| crystal | theory | remark | result |
|---|---|---|---|
| I-42m Cu2CdSnS4(001) on C2/c Ba2ZnO3(001) | r²SCAN+rVV10 | - | work of separation 0.629 J/m2; shortest nearest-neighbor distance across the interface 1.86 Å; interfacial dipole 1.09 eV |
| orthorhombic Nb5B6(010) deposited on monoclinic La2SiO5(010), coincidence cell 2 | r²SCAN+rVV10 | this method failed a lab check: work of separation | work of separation 1.45 J/m2 |
| Pm-3m LaAlO3(110) on Pnma Sb2S3(101) | r²SCAN+rVV10 | - | work of separation 0.648 J/m2; shortest nearest-neighbor distance across the interface 2.09 Å; interfacial dipole -0.606 eV |
| cubic FeNi3(110) deposited on cubic Cu(110), coincidence cell 3 | r²SCAN+rVV10 | - | work of separation 4.80 J/m2; shortest nearest-neighbor distance across the interface 2.46 Å; contact potential difference Φ(FeNi3) − Φ(Cu) -0.219 eV |
| Fm-3m Pd(111) on P63/mmc CuS(0001) | r²SCAN+rVV10 | - | work of separation 1.99 J/m2; shortest nearest-neighbor distance across the interface 2.48 Å |
| F-43m BP(111)B on P42/nmc HfO2(101), fit 2 | r²SCAN+rVV10 | - | work of separation 1.56 J/m2; shortest nearest-neighbor distance across the interface 1.58 Å; interfacial dipole 2.34 eV |
| F-43m AgI(110) on P63/mmc InGaO3(10-12) | r²SCAN+rVV10 | - | work of separation 0.428 J/m2; shortest nearest-neighbor distance across the interface 2.21 Å; interfacial dipole -0.343 eV |
| hexagonal Nb3Te4(10-10) deposited on trigonal Te(10-10) | r²SCAN+rVV10 | this method failed a lab check: work of separation | work of separation 1.05 J/m2 |